Calculated properties

At the optB86b-vdW level, Al2SiO5 in No. 63 shows an effective mass of electrons of 0.42 mₑ. According to PBEsol, the (010) surface plane of Ti2Nb3N5 in No. 12 (4.3 Å thick film) has a workfunction of 3.0 eV. According to PBEsol, ordered PbS0.5Te0.5 in No. 12 (remark: doubtful: it relaxed to a cell whose proportions differ from the given one's by over 8%) has a volume per atom of 29 A^3/atom. At the MACE-MPA-0+D3(BJ) (machine-learned potential) level, neutral Cd on the Mg site in MgCdZn2O4 in No. 10 (32 atoms per supercell, pure elements as reference) shows a formation energy E_f of 3.4 eV. According to HSE06, the (001) surface of SrAgBi in Pnma (12.7 Å film) (remark: doubtful: it includes the strain energy of another functional's geometry) has a γ_surf of 0.7 J/m^2. According to r2SCAN+D3(BJ), As replacing Te (next to 2 Ti and 1 Zr) in ZrTiSe3Te in No. 6 (1/4 substitution) has an electronic DOS in a window of about ±0.4 eV centered on the Fermi energy of 0.272 states/eV per atom. At the PET-OMat-S (machine-learned potential) level, Br substituting for S (5-fold site) in CsLiMgS2 in C2/m (1 in 12) shows a substitution energy of 0.8 eV. At the vdW-DF-cx level, the (11-20) surface plane of NaAgCdSe2 in No. 156 (8.7 Å thick film) shows a computed smallest direct gap of 1.633 eV. At the r2SCAN level, Sc2Cd in No. 69 shows a volume per atom of 23 A^3/atom. At the HSE06 level, Ga5Sb2AsSe3 in No. 25 shows a volume per atom of 27 A^3/atom. At the rMS-RPBEl level, Li2CdSiSe4 in No. 121 shows a heat of formation of -0.8 eV atom⁻¹. According to PBEsol, a neutral Ga vacancy (4-fold site) in La2Ag4ZnGa3 in No. 115 (30-atom supercell) has an electronic DOS in a window of about ±0.4 eV centered on the Fermi energy of 0.655 states/eV per atom. According to r2SCAN, Sc4Te4Se in No. 12 has a volume per atom of 26 A^3/atom. At the MACE-MPA-0+D3(BJ) (machine-learned potential) level, Zr2Sn3S7Se3 in Cm shows a volume per atom of 23 A^3/atom. According to LDA, a neutral Ca vacancy (5-fold site) in Ca5P3H in No. 193 (36-atom supercell) has a computed widest band gap in the vicinity of the Fermi level of 0.603 eV and a computed energy of the lowest unoccupied state relative to the highest occupied state of 0.000 eV. According to vdW-DF2, Co replacing Ir in Ca4Ir in No. 221 (1/8 substitution) (remark: doubtful: it includes the strain energy of another functional's geometry) has a substitution energy of 1.8 eV. According to PET-OMat-S (machine-learned potential), a neutral interstitial N atom in Au5Cu3Sn8 in No. 156 (48 atoms per supercell, pure elements as reference) has a formation energy E_f of 1.8 eV. According to PBEsol, Rb2CdSbH in No. 11 (remark: doubtful: it relaxed to a cell whose proportions differ from the given one's by over 8%) has a computed widest band gap in the vicinity of the Fermi level of 1.400 eV and a computed energy of the lowest unoccupied state relative to the highest occupied state of 1.400 eV. At the PBEsol level, Sn replacing In (site 2 of 5) in Sr2MgIn7 in No. 115 (1/28 substitution) shows a substitution energy of 0.2 eV. According to PET-OMat-S (machine-learned potential), Re replacing Cu in CuBS2 in No. 122 (1/8 substitution) has a substitution energy of 4.0 eV. At the PBEsol level, the (001) surface plane of MgCd2S3 in No. 71 (11.3 Å thick film) shows a CBM depth below vacuum of 4.9 eV. According to r2SCAN, Cd replacing In in Ag7In in No. 225 (1/4 substitution) has an electronic DOS in a window of about ±0.4 eV centered on the Fermi energy of 0.245 states/eV per atom. At the r2SCAN level, a neutral Ir vacancy in V7Ir in No. 139 (32-atom supercell) shows a mean outward relaxation of the nearest neighbours around the defect of -0.072 Å and a largest displacement of a host atom of 0.072 Å. According to PET-MAD-S 1.6 (machine-learned potential), Ba7Sr4Ca in P-3m1 has a minimum optical phonon frequency ω_min at the Γ point (imaginary modes negative) of 21.02 1/cm.